{"formula": "freestanding HfO2 membrane with (110) faces and 8 cation layers, derived from the monoclinic P21/c polymorph", "case": "with 4 H2O taken up on each face per 38 Å² cell", "xc": "r2SCAN+rVV10", "remark": "not checked against measurements", "ΔE vs. bulk m-phase (P21/c) and free H2O at 0 K [meV per cation]": -193.7}
{"formula": "t-ZrO2 (110) slab in vacuum (P42/nmc, 6 cation layers)", "case": "indexed on a 3.6 × 3.6 × 5.2 Å cell, with 3 H2O taken up on each face per 26 Å² cell", "xc": "LDA on r2SCAN+rVV10 geometries", "remark": "not checked against measurements", "ΔE vs. bulk m-phase (P21/c) and free H2O at 0 K [meV per cation]": -254.2, "polymorph energy of the bulk from which the slab was cut, measured from the monoclinic (P21/c) bulk [meV per cation]": 54.7}
{"formula": "t-Hf0.5Zr0.5O2 (101) slab in vacuum (P42/nmc, 2 cation layers)", "case": "indexed on a 3.6 × 3.6 × 5.2 Å cell, Hf and Zr in alternate planes, with 4 H2O taken up on each face per 45 Å² cell", "xc": "LDA on r2SCAN+rVV10 geometries", "remark": "not checked against measurements", "ΔE vs. bulk m-phase (P21/c) and free H2O at 0 K [meV per cation]": -388.6, "polymorph energy of the bulk from which the slab was cut, measured from the monoclinic (P21/c) bulk [meV per cation]": 84.7}